Computed values

crystal  symmetry  case  theory  remark  result
monoclinic HCuOF  No. 14  zinc at the copper position, 1 in every 8 substituted  vdW-DF-C09  doubtful: it includes the strain energy of another functional's geometry  substitutional energy -2.36 eV
cubic TiRuFeGe  No. 216  neutral titanium vacancy, supercell of 32 atoms  r²SCAN+rVV10  doubtful  net spin magnetization integrated over the cell 4.094 Bohr magnetons; largest local magnetic moment (spin contribution) 1.994 Bohr magnetons
cubic Mn2Rh6B  No. 225  neutral boron vacancy, supercell of 36 atoms  r2SCAN  -  DOS near E_F (about ±0.4 eV) 1.043 states/eV per atom; near-E_F spin polarization 28.17 %; largest local magnetic moment (spin contribution) 4.144 Bohr magnetons
L10 VPt  -  (110) facet, 9.4 Å thick  HSE06  -  work function 4.64 eV
monoclinic VNbO4  No. 15  (110) facet, 8.8 Å thick  HSE12  doubtful: it includes the strain energy of another functional's geometry  surface energy σ 1.20 J m-2
tetragonal RuIr3  No. 123  copper at the iridium position (next to 8 Ir and 4 Ru), 1 in every 24 substituted  PET-OMat-S (machine-learned potential)  -  substitutional energy 0.77 eV
monoclinic CoPt2Ni3  No. 8  (010) facet, 5.3 Å thick  r²SCAN+rVV10  -  DOS near E_F (about ±0.2 eV) 0.821 states/eV per atom; near-E_F spin polarization -51.80 %; largest local magnetic moment (spin contribution) 2.231 Bohr magnetons
rhombohedral Cu3Si2  No. 166  (10-11) facet, 4.6 Å thick  HSE06  doubtful  DOS near E_F (about ±0.2 eV) 0.217 states/eV per atom
TaRh2Al  I4/mmm  (100) surface, 6.1 Å film  HSE06  doubtful  work function 4.52 eV
hexagonal Ca3NiAl3Si2  No. 189  (10-10) facet, 17.7 Å thick  PBEsol  -  DOS near E_F (about ±0.2 eV) 0.562 states/eV per atom
ZrSnS4  Pmc21  -  LAK  doubtful: it includes the strain energy of another functional's geometry  formation energy per atom -1.10 eV per atom
monoclinic Ba2NbN3  No. 15  neutral nitrogen vacancy (site 2 of 4), supercell of 24 atoms  PBEsol  doubtful  net spin magnetization integrated over the cell 0.497 Bohr magnetons; largest local magnetic moment (spin contribution) 0.036 Bohr magnetons
tetragonal CdHg2Zn2Te5  No. 119  (100) facet, 6.7 Å thick  HISS  -  valence band maximum below the vacuum level 5.67 eV
triclinic YMnGeO5  No. 2  -  PBEsol  -  largest local magnetic moment (spin contribution) 3.178 Bohr magnetons
tetragonal Co3Pt4Ni  No. 139  -  EAM (force field)  -  elastic tensor component C44 94.05 GPa; Poisson's ratio from the Hill-averaged bulk and shear moduli 0.373; polycrystalline P-wave velocity 4.370 km s⁻¹; polycrystalline shear wave velocity 1.964 km s⁻¹; Debye temperature from elastic constants 281.9 K
monoclinic HfTiS2Se2  No. 12  sheet, 1-layer-thick film  rVV10  -  formation energy per atom -1.27 eV per atom